Simulation summary

r²SCAN+rVV10 run on monoclinic LiGeSi₃As₄ [C2/m, No. 12] finished: energy of formation = -0.18 eV/atom
r²SCAN+rVV10 run on tetragonal NdScSi [I4/mmm, No. 139] finished: bulk modulus = 73 GPa